First-principles data

At the r2SCAN ΔSCF on r2SCAN+rVV10 geometries level, a surface O atom (bonded to 2 H and Hf; donating an H bond to O; 0.1 Å below the adsorbate-free surface's top heavy atom) beside reacted SiMeCl3 (split into CH3Cl2Si (on O) and Cl (on Hf)) on OH-terminated amorphous HfO2 (6.7 OH nm⁻²) (areal coverage of 0.84 per square nanometer) (remark: its lab check passed, but had no case like this; one small patch, and a learned potential made the glass; other products may be lower) shows a core-level O 1s binding energy (from the vacuum level of the adsorbate-free surface, calibrated to one measured line) of 538.75 eV, a core-level O 1s binding-energy shift (relative to the substrate's own line) of 4.40 eV, an initial-state part of the O 1s shift (relative to the substrate's own line) of 2.46 eV and a final-state (screening) part of the O 1s shift (relative to the substrate's own line) of 1.94 eV. At the r2SCAN ΔSCF on r2SCAN+rVV10 geometries level, a surface O atom (bonded to H and Zr, and to Hf of the adsorbate; 0.4 Å above the adsorbate-free surface's top heavy atom) beside intact adsorbed HfCp(NMe2)3 on hydroxylated monoclinic ZrO2(-111), with 4.5 bridging OH per nm² (coverage 0.75 per nm²) (remark: its lab check passed, but had no case like this; partly dissociated, with a bond stretched by over 18%; at best metastable, as a reacted form is lower; a bond of the surface opens) shows a core-level O 1s binding energy (from the vacuum level of the adsorbate-free surface, calibrated to one measured line) of 536.00 eV, a core-level O 1s binding-energy shift (relative to the substrate's own line) of 1.34 eV, an initial-state part of the O 1s shift (relative to the substrate's own line) of 0.59 eV and a final-state (screening) part of the O 1s shift (relative to the substrate's own line) of 0.75 eV.